TiIrGe (P-6m2, no. 187) / MACE-MPA-0 (machine-learned potential) / lowest q = 0 optical phonon frequency ν_opt (minus sign if imaginary) 91.77 1/cm
In4GaP4Sb (100) (Imm2, no. 44), 4.2 Å film / HSE / theoretical electronic band gap 1.17 eV
Zr5Te6 (P-3m1, no. 164), K substitutional on Zr (K_Zr) (site 1 of 4), 1 in 15 / PET-OMat-S (machine-learned potential) / substitution energy E_sub 1.80 eV
Sc2GaAlAs4 (Amm2, no. 38) / GGA-PBEsol / directionally averaged hole effective mass (harmonic mean) 0.772 m0 / maximum zone-centre phonon frequency ω_max of the modelled cell 327.0 1/cm / G_Hill 6.63 GPa / E_VRH 19.22 GPa / ν (Hill average) 0.449 / v_L (polycrystal) 4.262 km/s
Pt3Cu2 (P4/m), (110) surface, 12.9 Å film / MEAM (force field) / surface energy per unit area 2.02 J m⁻²
Nb2CSb (11-20) (R-3m, no. 166), 8.2 Å film / r2SCAN+SOC / near-Fermi-level density of states (DOS, window half-width ≈ 0.2 eV) 0.701 states/eV per atom
Co4PtNi15 (P4/mmm, no. 123) / GGA-PBEsol / enthalpy of formation 0.00 eV per atom
VCu5Al2 (Pmmm, no. 47), neutral Al antisite on the Cu site (Al_Cu) (next to 8 Cu), 32-atom cell / HSE12 / near-Fermi-level density of states (DOS, window half-width ≈ 0.4 eV) 0.168 states/eV per atom / net spin magnetization integrated over the cell 0.000 μ_B / highest spin moment of any atom 2.385 μ_B
Sn2Si3C2Ge3 (I-4m2, no. 119), Pb substitutional on Si (Pb_Si) (next to 4 C), 1 in 15 / r2SCAN+SOC / near-Fermi-level density of states (DOS, window half-width ≈ 0.4 eV) 0.145 states/eV per atom
CaMgTaN3 (P21/m), (001) surface, 7.7 Å film / GGA-PBEsol / theoretical electronic band gap 1.60 eV
Ca5Au2 (001) (C2/c, no. 15), 11.4 Å film / HSE12s / WF 2.90 eV
Pt2S2SeTe (Cm), neutral S vacancy (site 2 of 4), 36-atom cell / r2SCAN+D3(BJ) / near-Fermi-level density of states (DOS, window half-width ≈ 0.4 eV) 0.243 states/eV per atom
gamma-lead tetragermanate, neutral interstitial H (H_i), 28-atom cell / r²SCAN / largest displacement of a host atom 0.299 angstrom
SrY2S3 (P-3m1, no. 164), Se substitutional on S (Se_S) (next to 6 Y), 1 in 12 / vdW-DF3-opt2 / near-Fermi-level density of states (DOS, window half-width ≈ 0.4 eV) 0.331 states/eV per atom
MgCd3Te4 (Pm-3m, no. 221) / PBEsol+SOC / near-Fermi-level density of states (DOS, window half-width ≈ 0.4 eV) 0.408 states/eV per atom / alloy formation enthalpy from the Fm-3m parent compounds CdTe and MgTe 8.251 meV per atom
TiTaAl4 (Cmcm), (010) surface, 12.2 Å film / r2SCAN+SOC / WF 4.17 eV
NaNiO2 (P21/c), (110) surface, 11.7 Å film / GGA-PBEsol / surface energy per unit area 1.18 J m⁻²
BaMgAu2, slab model of the (11-20) surface, about 14 Å thick (on the ordered crystal's own axes), with Pd for the outermost Au / GGA-PBEsol / theoretical electronic band gap 0.00 eV
Hf4Zr3C7 (R-3m, no. 166), neutral C-site vacancy (V_C) (site 4 of 4), 42-atom cell, from the pure elements / r²SCAN / E_f 1.25 eV
tritin tetroxide (P2_1/c, no. 14), Pt substitutional on Sn (Pt_Sn) (6-fold site), 1 in 12 / optB88-vdW (remark: doubtful: it includes the strain energy of another functional's geometry) / substitution energy E_sub 3.26 eV
Ti2OF5 (Imm2, no. 44), S substitutional on O (S_O), 1 in 4 / r²SCAN / near-Fermi-level density of states (DOS, window half-width ≈ 0.4 eV) 0.360 states/eV per atom / spin polarization ratio near the Fermi energy 87.64 % / net spin magnetization integrated over the cell 4 μ_B / highest spin moment of any atom 0.502 μ_B
Ta3WMo4 (P4/mmm, no. 123), neutral Ta antisite on the Mo site (Ta_Mo) (8-fold site), 32-atom cell, from the pure elements / PET-MAD-S 1.6 (machine-learned potential) / E_f 0.57 eV
Tl2Cu2HfS4 (010) (C2/m, no. 12), 5.6 Å film / N12 / electron affinity (EA) 3.23 eV
LaAu2Ag2 (I4/mmm, no. 139) / optB88-vdW / near-Fermi-level density of states (DOS, window half-width ≈ 0.2 eV) 0.422 states/eV per atom
sodium hexatitanate (C2/m, no. 12), neutral O-site vacancy (V_O) (site 2 of 7), 42-atom cell / HSE / theoretical maximum bandgap in the neighbourhood of the Fermi energy 3.129 eV / net spin magnetization integrated over the cell 2 μ_B / highest spin moment of any atom 0.461 μ_B; vs experiment: undoped Na2Ti6O13 (C2/m): band gap 3.5 eV (powder)
gamma-gallium(II) selenide (R3m, no. 160), Bi substitutional on Ga (Bi_Ga) (site 1 of 2), 1 in 14 / mBEEF (remark: doubtful: it includes the strain energy of another functional's geometry) / substitution energy E_sub 2.11 eV
Mg7Pt2Au2 (Imm2, no. 44), Li substitutional on Mg (Li_Mg) (next to 1 Au, 8 Mg and 3 Pt), 2.86% Li / GGA-PBEsol / near-Fermi-level density of states (DOS, window half-width ≈ 0.4 eV) 0.344 states/eV per atom
InGeGaTe3 (P3m1, no. 156), neutral Te-site vacancy (V_Te) (next to 3 Ga and 3 Ge), 24-atom cell / HSE / near-Fermi-level density of states (DOS, window half-width ≈ 0.4 eV) 0.330 states/eV per atom
Fe6Al2B (P-62m), neutral Fe vacancy (14-fold site), 27-atom cell / GGA-PBEsol / near-Fermi-level density of states (DOS, window half-width ≈ 0.4 eV) 0.750 states/eV per atom / spin polarization ratio near the Fermi energy -30.38 % / net spin magnetization integrated over the cell 34.15 μ_B / highest spin moment of any atom 2.248 μ_B
CsK4CuO2Se (P4/mmm, no. 123), N substitutional on O (N_O), 1 in 8 / HSE06+SOC (remark: doubtful) / theoretical maximum bandgap in the neighbourhood of the Fermi energy 1.527 eV
Hf3Pt4Si4 (C2/m), Ge substituting for Si (next to 3 Hf and 6 Pt), 1 in 12 / r²SCAN / near-Fermi-level density of states (DOS, window half-width ≈ 0.4 eV) 0.290 states/eV per atom
V2CrCo (P4/mmm, no. 123) / r²SCAN (remark: doubtful) / spin polarization ratio near the Fermi energy 63.63 % / highest spin moment of any atom 1.256 μ_B